{"compound": "TiVCo2Si2(100)", "space_group": "Pmn2_1", "system": "7.2 Å film", "method": "DFT (r2SCAN)", "electronic density of states near the Fermi level (within about 0.2 eV) [states/eV per atom]": 1.016}
{"compound": "ordered GaP0.5As0.5", "space_group": "Cm", "method": "DFT (PBEsol)", "remark": "doubtful", "ε(0)": 14.0}
{"compound": "TaSnS3Se", "space_group": "Pm", "method": "PET-MAD-S 1.6 (machine-learned potential)", "remark": "doubtful: it includes the strain energy of another functional's geometry", "ΔE_f [eV/atom]": -0.78}
{"compound": "ScIrSi3(100)", "space_group": "I4mm", "system": "8.1 Å film", "method": "DFT (LDA)", "work function φ [eV]": 4.66}
{"compound": "ordered Cd0.5Mg0.375Zn0.125Te", "space_group": "I-4m2", "method": "PBE+rVV10L", "remark": "doubtful: it includes the strain energy of another functional's geometry", "ΔE_f [eV/atom]": -0.54}
{"compound": "Mg2GeHfO6", "space_group": "R3", "system": "neutral missing Ge atom (v_Ge), 40-atom cell, from the pure elements", "method": "PET-OMat-S+D3(BJ) (machine-learned potential)", "defect formation enthalpy ΔH_f [eV]": 10.55}
{"compound": "ZnInGaO4", "space_group": "R3m", "system": "neutral missing Ga atom (v_Ga), 28-atom cell", "method": "DFT (PBEsol)", "mean outward displacement of first-shell atoms from the defect site [Å]": 0.169, "maximum change in position of a host atom [Å]": 0.429}
{"compound": "Ni3RhCu2Al2", "space_group": "Fmm2", "method": "RPBE", "electronic density of states near the Fermi level (within about 0.4 eV) [states/eV per atom]": 0.694}